{"formula": "Ca2VO4F", "sg": "C2/c, No. 15", "xc": "r2SCAN", "formation energy [eV per atom]": -3.3}
{"formula": "AlTiTaN4", "sg": "P2/m, No. 10", "xc": "r2SCAN", "formation energy [eV per atom]": -1.1}